First-principles data

hexagonal YGaO3 (P6_3cm) by AMSET (on r2SCAN's bands) -> mobility of electrons in the photodiode 144.0 cm²/(V s), mobility of holes in the photodiode 8.6 cm²/(V s)
CaGeTe2 (R-3m), wavelength: 940, thickness: 800, diameter: 10, bias: 2.8, gap: HSE06, bands: hse06 by AMSET (on HSE06's bands) -> mobility of electrons in the photodiode 71.6 cm²/(V s), mobility of holes in the photodiode 19.0 cm²/(V s)
CaPo (Fm-3m) by AMSET (on r2SCAN's bands) -> mobility of electrons in the photodiode 58.3 cm²/(V s), mobility of holes in the photodiode 73.4 cm²/(V s)
NaBaSbSe3 (P2_1/c) by AMSET (on r2SCAN's bands) -> mobility of electrons in the photodiode 19.5 cm²/(V s), mobility of holes in the photodiode 2.8 cm²/(V s)
double perovskite Ba2MgTeO6 by AMSET (on r2SCAN's bands) -> mobility of electrons in the photodiode 65.8 cm²/(V s), mobility of holes in the photodiode 4.8 cm²/(V s)
Cs2Na2B10O17 (C2/c) by AMSET (on r2SCAN's bands) -> mobility of electrons in the photodiode 8.7 cm²/(V s), mobility of holes in the photodiode 0.5 cm²/(V s)
LaSeI (R-3m) by AMSET (on r2SCAN's bands) -> mobility of electrons in the photodiode 2.3 cm²/(V s), mobility of holes in the photodiode 3.3 cm²/(V s)
CeHf7O16 (P1), wavelength: 248, thickness: 2000, diameter: 80, bias: 5, gap: HSE06, bands: semilocal, electron mobility: 1 by a device simulation on DFT inputs (remark: with an input set by hand) -> mobility of electrons in the photodiode 1.0 cm²/(V s)
SrSCl (Immm), wavelength: 355, thickness: 2000, diameter: 50, bias: 3, gap: HSE06, bands: semilocal, electron mobility: 2.5, hole mobility: 2.5, permittivity: 9 by a device simulation on DFT inputs (remark: with an input set by hand) -> mobility of electrons in the photodiode 2.5 cm²/(V s), mobility of holes in the photodiode 2.5 cm²/(V s)
Sr4CaO5 (R-3m), wavelength: 248, thickness: 2000, diameter: 50, bias: 3, gap: HSE06, bands: semilocal by AMSET (on r2SCAN's bands) -> mobility of electrons in the photodiode 43.3 cm²/(V s), mobility of holes in the photodiode 6.6 cm²/(V s)
Ga2Si2O7 (C2/c), wavelength: 193, thickness: 2000, diameter: 80, bias: 5, gap: HSE06, bands: semilocal by AMSET (on r2SCAN's bands) -> mobility of electrons in the photodiode 86.1 cm²/(V s), mobility of holes in the photodiode 1.8 cm²/(V s)
BaAgBiSe3 (P2_1/m) by AMSET (on r2SCAN's bands) -> mobility of electrons in the photodiode 28.4 cm²/(V s), mobility of holes in the photodiode 4.1 cm²/(V s)
Mg3Si4O10(O2) (Cc) by AMSET (on r2SCAN's bands) -> mobility of electrons in the photodiode 0.6 cm²/(V s), mobility of holes in the photodiode 0.0 cm²/(V s)
HgIn2O4 (Fd-3m) by AMSET (on r2SCAN's bands) -> mobility of electrons in the photodiode 293.3 cm²/(V s), mobility of holes in the photodiode 2.4 cm²/(V s)
YMoB4 (Pbam) by AMSET (on r2SCAN's bands) -> mobility of electrons in the photodiode 364.2 cm²/(V s), mobility of holes in the photodiode 471.9 cm²/(V s)
InSb3S6 (R3m) by AMSET (on HSE06's bands) -> mobility of electrons in the photodiode 112.1 cm²/(V s), mobility of holes in the photodiode 26.6 cm²/(V s)
PbBiO2Br (I4mm) by AMSET (on r2SCAN's bands) -> mobility of electrons in the photodiode 6.8 cm²/(V s), mobility of holes in the photodiode 3.4 cm²/(V s)
ZnGa2TeSe3 (P2/m) by AMSET (on HSE06's bands) -> mobility of electrons in the photodiode 28.0 cm²/(V s), mobility of holes in the photodiode 65.2 cm²/(V s)
CaSnO3 (Pnma), wavelength: 266, thickness: 1200, diameter: 40, bias: 3, gap: G0W0, bands: semilocal by AMSET (on r2SCAN's bands) -> mobility of electrons in the photodiode 70.0 cm²/(V s), mobility of holes in the photodiode 3.3 cm²/(V s)
Bi2GeO5 (Cmc2_1) by AMSET (on r2SCAN's bands) -> mobility of electrons in the photodiode 18.8 cm²/(V s), mobility of holes in the photodiode 2.9 cm²/(V s)
K3Cu3Nb2Se8 (C2/c) by AMSET (on r2SCAN's bands) -> mobility of electrons in the photodiode 1.1 cm²/(V s), mobility of holes in the photodiode 2.9 cm²/(V s)
YInSe3 (R3m) by AMSET (on r2SCAN's bands) -> mobility of electrons in the photodiode 120.6 cm²/(V s), mobility of holes in the photodiode 19.7 cm²/(V s)
In2HfS3 (P21/m), wavelength: 487, thickness: 500, diameter: 5, bias: 0, gap: HSE06, bands: semilocal, shift: 0.41 by AMSET (on r2SCAN's bands) (remark: with an input set by hand) -> mobility of electrons in the photodiode 65.2 cm²/(V s), mobility of holes in the photodiode 57.9 cm²/(V s)
AgZn2AlTe4 (I-42m) by AMSET (on r2SCAN's bands) -> mobility of electrons in the photodiode 604.5 cm²/(V s), mobility of holes in the photodiode 72.2 cm²/(V s)